Calculated properties

r2SCAN run on Sc6Ru5 (space group Immm) finished: density of electronic states g(E) within roughly 0.4 eV on either side of the Fermi level = 0.636 states/eV per atom, G_VRH = 36.42 GPa, VRH Young's modulus = 99.37 GPa, Voigt-Reuss-Hill Poisson ratio ν_VRH = 0.364, polycrystalline longitudinal elastic wave velocity vl = 5.076 km/s, transverse sound velocity vt of the polycrystalline aggregate = 2.347 km/s
HSE06 run on tetragonal CoFe₅Ni₄(1 1 0) surface (space group P4/mmm), 5.2 Å thin film finished: density of electronic states g(E) within roughly 0.2 eV on either side of the Fermi level = 0.231 states/eV per atom, max. atomic spin moment ms = 3.422 Bohr magnetons
r2SCAN run on Ca6FeN5 (space group P63/mcm), neutral N interstitial, 24-atom cell, from the pure elements finished: E_form = 0.16 eV
r2SCAN+SOC run on hexagonal Au₂GaMg (space group P6₃/mmc) finished: theoretical bandgap = 0.00 eV
r2SCAN+SOC run on monoclinic BaCuIr (space group C2/m) finished: density of electronic states g(E) within roughly 0.2 eV on either side of the Fermi level = 0.367 states/eV per atom
HISS run on CaO4Cl2 (space group Ccce) finished: conduction-band effective mass = 0.78 m₀
PBEsol+DMFT run on tetragonal MnTa₂W(1 1 0) surface (space group P4/mmm), 4.4 Å thin film finished: largest screened d-shell local moment in the paramagnetic phase = 1.048 Bohr magnetons, largest instantaneous d-shell magnetic moment = 2.238 Bohr magnetons, m*/m_band = 1.478
PBEsol run on F₆GaNb, (001) surface slab, with a thickness of about 13 Å, orientation given in the ordered crystal's own axes finished: electron affinity (EA) = 4.45 eV